{"formula": "wurtzite Ga0.75Sc0.25N doped with 12.5% Gd on the cation sites", "case": "stress-free, one quasi-random Ga30Sc12Gd6N48 cell", "xc": "DFT (r2SCAN)", "remark": "not checked against measurements", "lattice constant a [Å]": 3.372, "lattice constant c [Å]": 5.229}
{"formula": "a-Al2O3 with an OH site density of 7.2 sites/nm²", "case": "reaction O-H* + MoCl5 → O-MoCl4* + HCl at a full inhibitor layer of phenol (bound by phenol + OH* → C6H5O* + H2O; 3.6 per nm²), less one molecule per cell,, 1.11 nm² cell", "xc": "HSE06-D3(BJ)//r²SCAN+rVV10", "remark": "not checked against measurements; one patch of a glass that a learned potential made; the slab has a lower form", "transition-state energy (relative to the separated reactants) [eV]": -0.37, "activation barrier (from the adsorbed state) [eV]": 1.13, "shift of the transition-state energy by the inhibitor (inhibited less uninhibited surface, each at its best site) [eV]": 1.08, "reaction energy (from the separated reactants to the adsorbed products) [eV]": -1.03, "reaction energy (from the separated reactants to the separated products) [eV]": -0.94}
{"formula": "NO/HfN(100), Hf/N-terminated surface", "case": "1.03 nm² cell", "xc": "optB88-vdW//rev-vdW-DF2", "remark": "not checked against measurements; the surface itself rearranges; the program warned about an electronic state; may be far too high, as forms that rebuild the surface were set aside", "mean adsorption energy per adsorbate (negative if bound) (8.8 per nm²) [eV]": -2.34}
{"formula": "cubic aluminum monophosphide", "case": "gallium replacing aluminum, with the pure elements as reservoirs", "xc": "hybrid DFT (HSE06)", "remark": "not checked against measurements", "formation energy with Fermi level in mid gap [eV]": 0.45, "most stable charge with Fermi level in mid gap [e]": 0.00, "formation energy with Fermi level at valence band top (charge 0) [eV]": 0.45}
{"formula": "vapor-phase ligand metathesis of MoOCl4 with Si2H6 giving MoH(O)Cl3 and SiH3SiH2Cl", "xc": "CCSD(T)//ωB97X-D3(BJ)", "remark": "not checked against measurements; part of the path wasn't followed, so the barrier may be higher; its basis overbinds saddles with such heavy atoms, so the barrier is probably too low", "activation enthalpy at 298 K (from separated reactants, singlet path) [kJ/mol]": 67.6}
{"formula": "InGaZnO4 (amorphous, quench rate = 3 K/ps)", "case": "Ga atom (bonded to 4 O; 3.60 Å from the defect) at interstitial H (charge -1; as a hydroxyl; nearest metals Ga at 2.3 Å, Zn at 2.5 Å, Zn at 2.6 Å, In at 3.0 Å and Zn at 3.1 Å)", "xc": "DFT (r2SCAN)", "remark": "not checked against measurements; a learned potential made the glass; it may ionize in a larger cell; metals trap two of the electrons, and in HSE06 such forms are almost never as stable as charge +1; without the cell's charged background, about 0.2 eV higher per unit of positive charge; with the core hole its sign may differ", "initial-state Ga 1s binding-energy shift (relative to its element's mean in the defect-free film) [eV]": -0.17, "initial-state Ga 1s binding-energy shift (relative to the same atom without the defect) [eV]": -0.05}
{"formula": "SiF3CH3(ads) → SiF2CH3(ads) + F(ads) on tetragonal MoSi2(112) (Si termination, F precoverage 14.5 nm⁻²)", "case": "1.24 nm² cell", "xc": "harmonic transition-state theory on r²SCAN+rVV10//rev-vdW-DF2", "remark": "the same calculation in rev-vdW-DF2 missed its lab check on clean surfaces' barriers; the layer has a lower arrangement that the search missed; the surface itself rearranges; counts from the reactant's rearranged layer; the top may be too high, as its layer is in a higher form than the reactant's; may include a further rebuilding of the surface", "log10 of the reaction probability per collision from the gas (300 °C, if the layer doesn't block it)": -22.5}
{"formula": "gaseous GeMe(NH2)2", "case": "name: diamido(methyl)germanium", "xc": "binary-encounter-Bethe (BEB) theory on Hartree-Fock orbitals with an ωB97M-V threshold", "remark": "not checked against measurements", "total electron-impact ionization cross section at 50 eV [Å²]": 11.0, "total electron-impact ionization cross section at 70 eV [Å²]": 11.6, "total electron-impact ionization cross section at 100 eV [Å²]": 11.2, "total electron-impact ionization cross section at 200 eV [Å²]": 8.77, "total electron-impact ionization cross section at 500 eV [Å²]": 5.09, "total electron-impact ionization cross section at 1000 eV [Å²]": 3.07}
{"formula": "amorphous In-Ga-Zn oxide (In:Ga:Zn = 1:1:4)", "case": "O atom (neighbours Ga at 1.79 Å (which has 4 O), Zn at 1.93 Å (4 O), Zn at 1.94 Å (4 O); 3.59 Å from the defect) at an O vacancy (charge +2; the missing O was bonded to 1 In, 1 Ga and 2 Zn; nearest metals Ga at 2.0 Å, Zn at 2.1 Å, Zn at 2.6 Å, In at 2.7 Å and Zn at 3.2 Å)", "xc": "r²SCAN with a full core hole", "remark": "such values missed their lab check; a learned potential made the glass; includes a lasting rearrangement of the glass", "shift of the onset of the O K-edge absorption (relative to the same atom without the defect) [eV]": -0.98, "shift of the centroid of the O K-edge absorption (relative to the same atom without the defect) [eV]": 0.20}
{"formula": "dimer-reconstructed Si0.5Ge0.5(100) bearing OH on Si and H on Ge in all dimers, in an alternating left-right pattern along the row", "case": "Si atom (in C3H9Si; bonded to 3 C, and to O of the surface) of the adsorbed product of the step O-H* + SiMe3(NMe2) → O-SiMe3* + HNMe2, coverage 0.82 per nm²", "xc": "HSE06 ΔSCF on r²SCAN+rVV10 geometries", "remark": "its lab check passed, but had no case like this; one random arrangement of the alloy; the product may have lower forms", "core-level Si 2p3/2 binding energy (from the vacuum level of the adsorbate-free surface, calibrated to one measured line) [eV]": 105.53, "core-level Si 2p3/2 binding-energy shift (relative to the substrate's own line) [eV]": 1.79}
{"formula": "splitting of the silicon model compound Si(SiH3)(OH)2-SiH3 at the Si-Si bond by the H2F3⁻ anion in water", "case": "3 further explicit waters, etchant at 1 mol/L, associative path", "xc": "r²SCAN-D4/SMD//B3LYP-D4", "remark": "this method missed its lab check", "Gibbs energy barrier at 25 °C (largest rise from the reactants or any minimum reached first) [kJ/mol]": 44.5, "log10 of the Eyring rate per bond in s⁻¹ (25 °C, 1 mol/L of etchant)": 5.0}
{"formula": "amorphous In-Ga-Zn-O (In:Ga:Zn = 1:3:2)", "case": "O atom (bonded to 2 In and 1 Ga; to 3 In and 1 Ga without the defect; 2.74 Å from the defect) at interstitial H (charge -1; as H on metal; nearest metals Zn at 1.9 Å, In at 1.9 Å, Ga at 2.6 Å, In at 2.8 Å and Zn at 2.8 Å)", "xc": "HSE06 on r²SCAN geometries", "remark": "such values missed their lab check; a learned potential made the glass; usually not the lowest form at this charge; includes a lasting rearrangement of the glass", "quadrupole coupling C_Q of ¹⁷O [MHz]": 4.19}